Q: What does PBE0-D3(BJ)/SMD//B3LYP-D4 give for aqueous Sn-O scission with OH⁻ as the etching species (Sn(OH)3-OSn(OH)3 cluster for SnO2) (3 further explicit waters, etchant at 1 mol/L, hydrolysis) (remark: this method missed its lab check; the metal has fewer neighbors than in many solids, so may react far more easily than its film; the metal may hold too few waters; ωB97M-V's barriers on metals are below measured ones; forms with a further bridge, which can be much lower, were left out)?
A: The activation free energy at 25 °C (largest rise from the reactants or any earlier minimum) is 42.7 kJ mol⁻¹ and the log10 of the pseudo-first-order Eyring rate constant per bond in s⁻¹ at 25 °C and 1 mol/L etchant is 5.3.

Task: estimate the r2SCAN molecular dynamics result for the recoil ejection of Cl from the surface of aminated monoclinic HfO2(001), with 3.8 bridging NH2 and 3.8 bridging OH per nm², then modified (added HCl: 5.7 per nm²) (kick along the outward normal to the Cl atom, which has no covalent bonds to the surface and lies 0.08 Å below the highest atom, 1.06 nm² cell at 0 K, one trajectory after a recoil of 1.248 eV, the departing fragment being the kicked atoms with any ligands that hung on them, less any that have broken away) (remark: may be off, as the trajectory didn't conserve energy well).
Answer: E_kin,n of the outgoing fragment at 20.8 fs 1.09 eV, E_kin,n of the outgoing fragment at 41.8 fs 0.79 eV, E_kin,n of the outgoing fragment at 70.3 fs 0.43 eV, E_kin,n of the outgoing fragment at 104.8 fs 0.49 eV, E_kin,n of the outgoing fragment at 136.3 fs 0.31 eV and E_kin,n of the outgoing fragment at 179.8 fs 0.28 eV